Formula  Symmetry  Theory  Result
Fe6SnV  No. 123  r²SCAN  electric field gradient (EFG) Vzz at vanadium nuclei 0.52 ×10²¹ V/m²; EFG asymmetry (V) 0.00; magnitude of the V quadrupole coupling constant 0.654 MHz; highest pure quadrupole resonance frequency of vanadium 0.140 MHz; electric field gradient (EFG) Vzz at tin nuclei 1.16 ×10²¹ V/m²; EFG asymmetry (Sn) 0.00
Pt2ScSr  No. 123  r²SCAN  N_4d(EF) of Sr in states/(eV·Sr atom) 0.49; N_3d(EF) of Sc in states/(eV·Sc atom) 0.65; N_5d(EF) of Pt in states/(eV·Pt atom) 0.16
FeMn2Si  No. 216  r²SCAN  spectral reflectance R(λ) at 450 nm 49 %; spectral reflectance R(λ) at 550 nm 53 %; spectral reflectance R(λ) at 633 nm 51 %; spectral reflectance R(λ) at 650 nm 50 %
C28H26N4O10S2  No. 2  r2SCAN+rVV10 shifted to the HSE06 gap  n (λ = 589 nm, E at 33° to b) 1.60; 589 nm refractive index along an indicatrix axis inclined at 47° to a 1.95; principal index of refraction at λ = 589 nm with vibration direction 35° from c 2.68